crystal	space group	functional	net moment [μB per atom]
hexagonal WSi₂As₄	P-6m2	r²SCAN	0.00
orthorhombic Mg₂AgB₃	Cmcm	r²SCAN	0.00
tetragonal Ti₂GeO₆	I4₁/amd	r2SCAN+rVV10	0.00
hexagonal ScTiNbB₆	P6mm	r²SCAN	0.00
tetragonal Os₄Al₇Ge	P4mm	r²SCAN	0.00
monoclinic Ca₂RhVO₆	P2₁/c	r2SCAN+U	0.00
Hg3Ga2S2Cl4	C2/m	HSEsol	0.00
NbAl4	I4/m	r²SCAN	0.00
Rb3ReO5	P3121	r2SCAN0	0.00
orthorhombic Y₂Ti₃O₉	P2₁2₁2₁	r²SCAN	0.00
tetragonal LaOI (lanthanum oxyiodide)	P4/nmm	r2SCAN+rVV10	0.00
monoclinic Ca₂Te₇O₁₆	C2	HSE06	0.00
orthorhombic Al₂SeO₆	Pnnm	r²SCAN	0.00
hexagonal Sc₃MgNbP₅	P6₃mc	r²SCAN	0.00
monoclinic K₄Cu₃O₂(BO₃)	P2₁/m	r2SCAN+U	0.00
trigonal Rb₂NiZn₆	P321	PBEsol	0.00
LiCaAlF6	P-31c	r²SCAN	0.00
orthorhombic Ir₂Ga₃	Pbcn	r²SCAN	0.00
orthorhombic Nb₂N (diniobium nitride)	Pbcn	r²SCAN	0.00
triclinic La₃Mo₄O₁₂	P1	r2SCAN+U	0.00
ZrF2	P-1	r²SCAN	0.00
orthorhombic CsRbCd₃Te₄	Ima2	r2SCAN+rVV10	0.00
monoclinic LuSb₃O₆	Pc	r²SCAN	0.00
tetragonal Nb₂CuZn₅	P4/mmm	r²SCAN	0.00
rhombohedral InN (indium(III) nitride)	R3m	r²SCAN	0.00
V2Mo3O14	P3	r2SCAN+rVV10	0.00
γ-TCP	-	r²SCAN	0.00
hexagonal Na₂B₃C₃	P6₃/mcm	r²SCAN	0.00
monoclinic TiW₂O₈	Cm	r2SCAN+U	0.00
rhombohedral Fe₄CoGe₂	R-3m	r²SCAN	1.59
CaMgSn2Te4	P4mm	r2SCAN+rVV10	0.00
monoclinic cobalt monogermanide	-	PBEsol	0.00